formula & space group & functional & result \\
\hline
Ca$_5$IrIn$_2$ & #140 & r2SCAN meta-GGA & density 4.43 g/cm^3; energy relative to competing phases 43 meV/atom; cohesive energy E$_c$ 3.22 eV/atom; DOS at the Fermi level 0.50 per eV per atom \\
Mg9V2O12 & C2/m & r2SCAN+U & density 3.85 g/cm^3; energy relative to competing phases 40 meV/atom \\
Y$_{10}$Hf$_{13}$N$_{24}$ & #164 & r2SCAN meta-GGA & density 9.81 g/cm^3; energy relative to competing phases 31 meV/atom; cohesive energy E$_c$ 7.03 eV/atom; DOS at the Fermi level 0.19 per eV per atom \\
TiNb2S6 & P-3m1 & vdW-DF3-opt2 & density 4.23 g/cm^3; energy relative to competing phases 10 meV/atom; DOS at the Fermi level 0.65 per eV per atom \\
Li$_2$Pd$_2$Se & #224 & r2SCAN meta-GGA & density 5.66 g/cm^3; energy relative to competing phases 334 meV/atom; cohesive energy E$_c$ 3.30 eV/atom \\
CuBe$_3$AlO$_5$ & #160 & r2SCAN meta-GGA & density 4.10 g/cm^3; energy relative to competing phases 5 meV/atom; cohesive energy E$_c$ 6.01 eV/atom \\
PbSc2ZrS6 & C2/m & r2SCAN+rVV10 & density 3.95 g/cm^3; energy relative to competing phases 12 meV/atom; cohesive energy E$_c$ 5.37 eV/atom \\
K$_2$Y$_2$PtTiO$_8$ & #4 & DFT (PBEsol) & density 5.49 g/cm^3; energy relative to competing phases 83 meV/atom \\
ZrZnAl22As24 & P3m1 & r2SCAN meta-GGA & density 3.81 g/cm^3; energy relative to competing phases 40 meV/atom; cohesive energy E$_c$ 3.83 eV/atom \\
CsSe3S3 & P-1 & r2SCAN+rVV10 & density 3.56 g/cm^3; energy relative to competing phases 33 meV/atom; cohesive energy E$_c$ 2.95 eV/atom \\
Mg8MoSn7Sb15Te & P1 & r2SCANh & density 4.67 g/cm^3; energy relative to competing phases 109 meV/atom \\
L21 Fe$_2$MnSi & - & r2SCAN meta-GGA & density 7.51 g/cm^3; energy relative to competing phases 85 meV/atom; cohesive energy E$_c$ 4.49 eV/atom; DOS at the Fermi level 0.58 per eV per atom \\
Li$_4$WO$_5$ & #2 & r2SCAN+U & density 5.46 g/cm^3; energy relative to competing phases -48 meV/atom \\
Sr6Bi3O & Cmc21 & r2SCAN+rVV10 & density 4.96 g/cm^3; energy relative to competing phases 147 meV/atom; cohesive energy E$_c$ 3.58 eV/atom; DOS at the Fermi level 0.40 per eV per atom \\
Tl$_2$HfO$_3$ & #63 & r2SCAN meta-GGA & density 8.01 g/cm^3; energy relative to competing phases 68 meV/atom; cohesive energy E$_c$ 5.34 eV/atom \\
MnIr$_2$ & #8 & r2SCAN meta-GGA & density 17.36 g/cm^3; energy relative to competing phases 46 meV/atom; cohesive energy E$_c$ 6.09 eV/atom; DOS at the Fermi level 0.64 per eV per atom \\
CuAlF$_6$ & #148 & r2SCAN+rVV10 & density 4.10 g/cm^3; energy relative to competing phases 35 meV/atom; cohesive energy E$_c$ 4.42 eV/atom \\
CsYScThTe$_2$ & #99 & r2SCAN meta-GGA & density 6.49 g/cm^3; energy relative to competing phases 119 meV/atom; cohesive energy E$_c$ 4.21 eV/atom; DOS at the Fermi level 0.62 per eV per atom \\
Y8CuSc7O16(O2)8 & Cm & r2SCAN meta-GGA & density 4.69 g/cm^3; energy relative to competing phases 111 meV/atom; cohesive energy E$_c$ 6.19 eV/atom \\
Mn$_3$SnBi & #62 & r2SCAN+rVV10 & density 8.33 g/cm^3; energy relative to competing phases 67 meV/atom; cohesive energy E$_c$ 3.28 eV/atom; DOS at the Fermi level 0.78 per eV per atom \\
ScMoGe & #62 & r2SCAN meta-GGA & density 6.77 g/cm^3; cohesive energy E$_c$ 5.12 eV/atom; DOS at the Fermi level 0.45 per eV per atom \\
Ga$_2$Al$_4$As$_6$H & #1 & r2SCAN+rVV10 & density 4.17 g/cm^3; cohesive energy E$_c$ 3.62 eV/atom \\
MgSc$_4$Al$_6$O$_{16}$ & #12 & r2SCAN meta-GGA & density 3.42 g/cm^3; energy relative to competing phases 40 meV/atom; cohesive energy E$_c$ 6.60 eV/atom \\
NbNi$_8$InGa$_6$ & #221 & r2SCAN+rVV10 & density 9.02 g/cm^3; energy relative to competing phases 87 meV/atom; cohesive energy E$_c$ 4.48 eV/atom; DOS at the Fermi level 0.49 per eV per atom \\
CdAs2O6 & P-31m & r2SCAN+rVV10 & density 6.03 g/cm^3; energy relative to competing phases -79 meV/atom; cohesive energy E$_c$ 4.20 eV/atom \\
Zr$_2$In$_2$C & #164 & r2SCAN meta-GGA & density 7.29 g/cm^3; energy relative to competing phases 47 meV/atom; cohesive energy E$_c$ 5.39 eV/atom; DOS at the Fermi level 0.31 per eV per atom \\
YBi$_6$Te$_5$ & #164 & r2SCAN+D4 & density 7.83 g/cm^3; energy relative to competing phases 36 meV/atom; DOS at the Fermi level 0.24 per eV per atom \\
LiGdSi$_2$N$_4$ & #29 & r2SCAN meta-GGA & density 5.16 g/cm^3; energy relative to competing phases 33 meV/atom; cohesive energy E$_c$ 5.66 eV/atom \\
Ba$_4$As$_2$Se & #55 & r2SCAN meta-GGA & density 4.67 g/cm^3; energy relative to competing phases 126 meV/atom; cohesive energy E$_c$ 3.89 eV/atom \\
Hf3Ti5Al & P-62c & r2SCAN meta-GGA & density 7.81 g/cm^3; energy relative to competing phases 55 meV/atom; cohesive energy E$_c$ 5.20 eV/atom; DOS at the Fermi level 0.50 per eV per atom \\
VNi & #123 & r2SCAN meta-GGA & density 7.86 g/cm^3; energy relative to competing phases 22 meV/atom; cohesive energy E$_c$ 4.84 eV/atom; DOS at the Fermi level 0.86 per eV per atom \\
CaWN$_2$ & #194 & r2SCAN meta-GGA & density 9.33 g/cm^3; energy relative to competing phases -82 meV/atom; cohesive energy E$_c$ 6.00 eV/atom \\